{"compound": "PbSi₃C₃Sn", "space_group": "P3m1, no. 156", "system": "-0.8% biaxial strain in the (0001) plane", "method": "r2SCAN+rVV10", "volume per atom [Å³ per atom]": 15}
{"compound": "LaYO3", "space_group": "Cm", "system": "+2% biaxial strain in the (001) plane", "method": "DFT-LDA", "volume per atom [Å³ per atom]": 15}
{"compound": "PVSe₄", "space_group": "P6̄m2, no. 187", "method": "PW91", "total magnetic moment per atom [μ_B/atom]": 0.2}
{"compound": "HfMoN2", "space_group": "P-6m2", "system": "+4.5% shear strain between [11-20] and [1-100]", "method": "MS2", "calculated energy gap [eV]": 0.0}